Calculated properties

## CaTm2O4 (#227)
Boltzmann equation in the hybrid HSE06 results
κC/(κP + κC) at 300 K (phonon BTE, HSE06): 3.44 %
HSE06 Boltzmann-transport lattice thermal conductivity anisotropy (highest/lowest direction) at 300 K: 1.00
smallest eigenvalue of the HSE06 κl tensor at 300 K: 14.7 W/m-K
mean relative phonon linewidth at 300 K (BTE, HSE06): 1.84 %
average lattice thermal conductivity at 300 K from the Boltzmann transport equation (HSE06): 14.74 W/m-K

## InGeO3 (#162)
r2SCAN results
shear modulus μ: 44 GPa
Young's modulus (Y): 117 GPa

## Sn2Te5 (#12)
r2SCAN results
ε∞ (r2SCAN): 18.09

## antifluorite dipotassium oxide (#225), temperature: 300, mass of: O, mass: 45.2
Boltzmann equation in r2SCAN, with O's mass set to 45.2 results
share of κ_lat due to interband phonon tunnelling at 300 K (r2SCAN, Boltzmann equation, mass substitution on one element): 10.88 %
Γ_4ph/Γ_total of heat-carrying phonons at 300 K (r2SCAN, BTE, mass of one element changed): 17.0 %
mean free path above which phonons carry half of the heat at 300 K (Boltzmann transport equation, r²SCAN, altered mass for one element): 5.4 nm
lattice thermal conductivity along the a axis at 300 K from the Boltzmann transport equation in r2SCAN with the atomic mass of one element changed: 2.65 W/m-K
b-direction κph at 300 K from the Peierls–Boltzmann equation at the r²SCAN level, with one element assigned a different atomic mass: 2.65 W/m-K
c-axis lattice thermal conductivity at 300 K from the Boltzmann transport equation in r2SCAN with the atomic mass of one element altered: 2.65 W/m-K

## AgCu2TaTe4 (#82), no spin
r2SCAN+rVV10 results
mean atomic volume: 28 Å³/atom

## Sr2Au3Bi (#69)
r2SCAN results
bulk modulus K: 51 GPa

## Nb2Ru3Cd (#123)
r2SCAN results
shear modulus μ: 91 GPa
Young's modulus (Y): 235 GPa

## NiTeO3 (Pnma)
HSE06 results
highest zone-centre vibrational wavenumber from HSE06, excluding the LO shift: 719 cm-1
Raman scattering efficiency of the strongest peak above 50 cm⁻¹ (HSE06): 853.4 10⁻⁹ per cm and steradian
HSE06 Raman efficiency summed over all non-longitudinal modes above 50 cm⁻¹: 2087.6 10⁻⁹ per cm and steradian
fraction of the total integrated Raman intensity in the strongest peak (HSE06): 41 %
ω of the strongest Raman mode in HSE06: 657 cm-1

## Sr3Lu4O9 (#155)
r2SCAN+rVV10 results
calculated E_gap: 3.4 eV

## LaNi2GeSb (#129)
r2SCAN+rVV10 results
Δω = ω(compressed) − ω0 of the highest Raman-active mode at 1% linear compression: 15.6 cm-1

## Ba7Pd5 (C2/m)
r2SCAN results
mean atomic volume: 37 Å³/atom

## Cs2RbAu7 (#65)
r2SCAN results
mean atomic volume: 28 Å³/atom

## MgHg4Te5 (#82), temperature: 300, grain: 20
HSE06 results
κL along c at 300 K (HSE06, phonon BTE): 1.10 W/m-K

## ScZrN (#187)
r2SCAN results
mean atomic volume: 16 Å³/atom

## Fe4Zn9 (#217)
r2SCAN+DMFT at 600 K with a fixed double counting results
resistivity change with the assumed scattering rate scaled by 0.1: 1 %
paramagnetic DMFT electronic thermal conductivity at 600 K: 9.2 W/m-K

## CaNdAl3O7 (Cmm2)
HSE06 results
remark: 4f levels left out
calculated minimum vertical gap between the valence and conduction bands: 6.18 eV